Calculated properties

a Si vacancy near the interface of Si2N2O on Si(001), 3.5 Å into the Si from interface 2, at a site bonded to 4 Si by HSE06 (remark: one site in one model; includes a wider rearrangement of the stack; the carrier is trapped on other atoms nearby; this method missed its lab check; includes rebonding) -> defect level for the vertical transition from charge -2 to -1, measured from the silicon valence band edge 0.71 eV, reorganization energy in the final charge state, q = -2 → -1 0.27 eV, configuration-coordinate difference ΔQ between the -1 and -2 charge states 8.4 amu^½ Å